- tetragonal CoPtAl₂ (110) surface (No. 123), film thickness 4.2 Å: PBE DOS within ~0.2 eV of EF 0.756 states/eV per atom, spin polarisation in the vicinity of the Fermi level -22.82 %, largest on-site spin moment 0.677 μB
- hcp Ag (No. 194): r2SCAN+D3(BJ) DOS within ~0.2 eV of EF 0.268 states/eV per atom, average vF 14.23 10⁵ m/s
- rhombohedral NiAl (No. 166): LDA DOS within ~0.2 eV of EF 0.383 states/eV per atom, average vF 6.460 10⁵ m/s
- orthorhombic Hf₄CN (010) surface (No. 65), film thickness 7.6 Å: PBE DOS within ~0.2 eV of EF 0.837 states/eV per atom
- β-SrSi₂ (100) surface, film thickness 4.4 Å: r²SCAN (remark: doubtful) DOS within ~0.2 eV of EF 0.574 states/eV per atom
- monoclinic ScBN₂ (No. 12): PBEsol DOS within ~0.2 eV of EF 0.134 states/eV per atom
- hexagonal YGa₂ (112̄0) surface (No. 191), film thickness 12.7 Å: r²SCAN DOS within ~0.2 eV of EF 0.544 states/eV per atom
- LiCoAs (P4/nmm), (100) surface, 9.4 Å film: r2SCAN+rVV10 DOS within ~0.2 eV of EF 0.640 states/eV per atom
- rhombohedral LuRuS₂ (No. 166): PBE DOS within ~0.2 eV of EF 0.744 states/eV per atom, average vF 3.945 10⁵ m/s
- CsCl-type LuAu (110) surface, film thickness 9.8 Å: r²SCAN (remark: doubtful) DOS within ~0.2 eV of EF 0.651 states/eV per atom
- C11b WSi₂ (001) surface, film thickness 3.9 Å: PBE DOS within ~0.2 eV of EF 1.116 states/eV per atom
- orthorhombic ordered TaAs₀.₅P₀.₅ (010) surface (No. 44), film thickness 6.8 Å: LDA DOS within ~0.2 eV of EF 0.511 states/eV per atom
- rhombohedral ZnSnAsSb (112̄0) surface (No. 160), film thickness 6.4 Å: r²SCAN (remark: doubtful) DOS within ~0.2 eV of EF 0.180 states/eV per atom
- trigonal Au₃Mg₂ (0001) surface (No. 164), film thickness 11.2 Å: PBE+D3(BJ) (remark: doubtful) DOS within ~0.2 eV of EF 0.376 states/eV per atom
- hexagonal MoRu (112̄0) surface (No. 187), film thickness 5.5 Å: PBE DOS within ~0.2 eV of EF 1.140 states/eV per atom
- Mo, slab model of the (111) surface, slab thickness of about 8 Å: AM05 DOS within ~0.2 eV of EF 0.720 states/eV per atom
- trigonal Hf₂TiCN₂ (112̄0) surface (No. 156), film thickness 4.7 Å: r²SCAN DOS within ~0.2 eV of EF 0.476 states/eV per atom
- monoclinic TaSe₂ (No. 12): AM05 DOS within ~0.2 eV of EF 0.417 states/eV per atom
- rhombohedral Li₂CuAlAs₂ (112̄0) surface (No. 160), film thickness 6.2 Å: PBEsol (remark: doubtful) DOS within ~0.2 eV of EF 0.112 states/eV per atom
- tetragonal TiPdZn₂ (110) surface (No. 123), film thickness 4.2 Å: PBEsol DOS within ~0.2 eV of EF 0.947 states/eV per atom
- MnP-type PdSi: LDA DOS within ~0.2 eV of EF 0.238 states/eV per atom
- orthorhombic Ta₂WMo₂ (010) surface (No. 69), film thickness 6.8 Å: r²SCAN DOS within ~0.2 eV of EF 0.937 states/eV per atom
- HfC, slab model of the (110) surface, slab thickness of about 10 Å: PBEsol DOS within ~0.2 eV of EF 0.307 states/eV per atom
- B27 TiSi (001) surface, film thickness 7.4 Å: PBEsol DOS within ~0.2 eV of EF 0.990 states/eV per atom